DFT results

crystal & system & functional & remark & log10[uptake rate on Cu(111) / uptake rate on SiOCH] at 150 °C & log10[uptake rate on Cu(111) / uptake rate on SiOCH] at 250 °C \\
\hline
bare Cu(111) versus methylated amorphous SiO₂ (SiOCH model) with 2.8 Si-CH₃ per nm² and 1.4 OH per nm² & initial uptake of (1,3-cyclohexadiene)(methylcyclopentadienyl)iridium with no inhibitor, precursor at 10 Pa & transition-state theory on optB88-vdW//r²SCAN+rVV10 (no better than guessing on published processes) & r2SCAN+rVV10 missed its lab check on sticking probabilities; first steps on ideal surfaces, not a film's selectivity; one patch of a glass that a learned potential made; the slab may have a lower form; this approach missed its lab check on selectivity & 5.9 & 3.9 \\